DFT results

r2SCAN meta-GGA gives the (112) surface of Ca4MnSi3 in I4/mcm a surface energy of 0.76 J/m2. r2SCAN meta-GGA predicts that K2TiN2 in Ibam has a net magnetic moment of 0.00 μB/atom. r2SCAN meta-GGA gives Ti₄GaC₂ in R-3m a bulk modulus of 105 GPa. r2SCAN+U predicts that Li₂MnSnO₄ in P4₁22 has a net magnetic moment of 0.00 μB/atom. r2SCAN meta-GGA predicts that the neutral point defect Va_Ta in Ta₄₉Si₂₃ in P422 has a change of the net moment by a vacancy of 0.00 μB. r2SCAN meta-GGA gives SrNi2Al3 in Cmcm a shear modulus of 53 GPa and a Young's modulus of 132 GPa. r2SCAN meta-GGA predicts that DyMgNi₄ in F-43m has a density of 8.43 g/cm³, an energy above competing phases of -40 meV/atom and a states at Fermi level of 0.67 per eV per atom. r2SCAN meta-GGA gives Zr₂Ni₇ in C2/m a calculated band gap of 0.00 eV. r2SCAN meta-GGA gives Co₂Ge₃ in C2/c a shear modulus of 66 GPa and a Young's modulus of 169 GPa. r2SCAN+U predicts that a neutral O vacancy in MgNi2(BO3)2 in Pnnm (O-rich) has a formation energy of 7.04 eV. r2SCAN meta-GGA predicts that the neutral point defect Va_Os in Er₄RuOs in C2/c (Os-rich) has a formation energy of 1.42 eV. r2SCAN meta-GGA predicts that a (21-30) slab of silver aluminate (AgAlO₂) in P6₃/mmc has a surface energy of 1.30 J/m2.